DFT results

At the PBEsol on HSE06 geometries level, S on the N site complexed with a Ga vacancy (S_N–V_Ga) in hexagonal GaN (charge -1, spin 1/2, about C1 symmetry, nucleus: Ga with 4 N at 1.94 to 1.95 Å, 4.73 Å from the atom with the most spin) shows a quadrupole coupling eQVzz/h of ⁶⁹Ga of -1.33 MHz and a net spin on the atom (in its Voronoi cell) of 0.003 electrons. According to PBEsol on HSE06 geometries, Sr on the Ga site (Sr_Ga) in beta-Ga2O3 (charge 0, spin 1/2, on the Ga site with 6 O at a mean 2.00 Å, about C1 symmetry, nucleus: Ga with 6 O at 1.93 to 2.09 Å, 2.09 Å from the atom with the most spin) (remark: a lower, rearranged state exists; the sign means little, as η is near 1) has a quadrupole coupling eQVzz/h of ⁶⁹Ga of -13.1 MHz. According to r²SCAN on HSE06 geometries, Ca on Al's site next to Ga on Al's site in wurtzite AlN (space group P63mc) (charge 0, spin 1/2, about C1 symmetry, nucleus: Ga with 4 N at 1.91 to 1.95 Å, part of the defect, 1.95 Å from the atom with the most spin) has a quadrupole coupling eQVzz/h of ⁶⁹Ga of 18.1 MHz and a net spin on the atom (in its Voronoi cell) of -0.008 electrons. According to r²SCAN on HSE06 geometries, Ga on the Al site complexed with La on the Al site (Ga_Al–La_Al) in corundum (Al2O3) (charge -1, spin 1/2, about C1 symmetry, nucleus: Ga with 5 O at 1.98 to 2.26 Å, part of the defect and with the most spin) (remark: this charge is never the stable one) has a quadrupole coupling eQVzz/h of ⁶⁹Ga of -17.6 MHz and a net spin on the atom (in its Voronoi cell) of 0.444 electrons. At the HSE06 level, Ga on the Hf site complexed with an O vacancy (Ga_Hf–V_O) in ordered Hf0.5Zr0.5O2 (space group Pc) (polar orthorhombic phase, Hf and Zr in alternate (001) planes, charge +2, spin 1/2, on the O site with 2 Hf and 1 Zr at a mean 2.11 Å, about C1 symmetry, nucleus: Ga with 5 O at 1.88 to 2.12 Å, part of the defect, 2.01 Å from the atom with the most spin) (remark: the sign means little, as η is near 1) shows a quadrupole coupling eQVzz/h of ⁶⁹Ga of 18.9 MHz and a field-gradient asymmetry η of 1. According to DD-PBE0 on HSE06 geometries, Ga on the Si site complexed with Ge on the Si site (Ga_Si–Ge_Si) in α-quartz SiO2 (space group P3221) (charge +1, spin 1, about C1 symmetry, nucleus: Ga with 4 O at 1.73 to 1.95 Å, part of the defect, 1.95 Å from the atom with the most spin) has a quadrupole coupling eQVzz/h of ⁶⁹Ga of -64.3 MHz and a net spin on the atom (in its Voronoi cell) of -0.012 electrons. According to PBEsol on HSE06 geometries, Li on the Zn site complexed with a F interstitial (Li_Zn–F_i) in indium gallium zinc oxide (InGaZnO4) (space group P2/m) (Ga and Zn ordered in rows, charge -1, spin 1/2, about C1 symmetry, nucleus: Ga with 4 O at 1.82 to 1.87 Å, 1.82 Å from the atom with the most spin) has a quadrupole coupling eQVzz/h of ⁶⁹Ga of -14.1 MHz and a net spin on the atom (in its Voronoi cell) of -0.005 electrons. At the PBEsol on HSE06 geometries level, Ga on the Mg site complexed with N on the O site (Ga_Mg–N_O) in magnesium oxide (MgO) (space group Fm-3m) (charge -1, spin 1/2, about C4v symmetry, nucleus: Ga with 1 N at 1.90 Å and 4 O at 2.22 Å, part of the defect and with the most spin) (remark: this charge is never the stable one) shows a quadrupole coupling eQVzz/h of ⁶⁹Ga of -54.5 MHz and a net spin on the atom (in its Voronoi cell) of 0.312 electrons.